Task: estimate the r2SCAN+SOC result for perovskite CuRbF3 [I4/mcm] (remark: doubtful: it includes the strain energy of another functional's geometry).
Answer: formation energy per atom -2.3 eV per atom

Task: estimate the MS-B86bl result for Ni5Pd2 [R-3m] (remark: doubtful: it includes the strain energy of another functional's geometry).
Answer: formation energy per atom 0.1 eV per atom

Task: estimate the MS0 result for VNbTaGe2 [Pmc2_1] (remark: doubtful: it includes the strain energy of another functional's geometry).
Answer: formation energy per atom -0.4 eV per atom

Task: estimate the vdW-DF-cx result for Ba2MoW5Se6 [Pm] (remark: doubtful: it includes the strain energy of another functional's geometry).
Answer: formation energy per atom -0.7 eV per atom

Q: What does vdW-DF-cx give for Ag2CdGeSTe3 [Ama2] (remark: doubtful: it includes the strain energy of another functional's geometry)?
A: The formation energy per atom is -0.1 eV per atom.

Task: estimate the r2SCAN result for Hf2ScPdCu2Zn3 [Amm2] (remark: doubtful: it includes the strain energy of another functional's geometry).
Answer: formation energy per atom -0.4 eV per atom

Task: estimate the PET-MAD-S 1.6 (machine-learned potential) result for Ta2TiSi2Ge4 [C2].
Answer: formation energy per atom -0.3 eV per atom

Task: estimate the r2SCAN result for Fe4SiGe3 [Im-3m].
Answer: formation energy per atom 0.2 eV per atom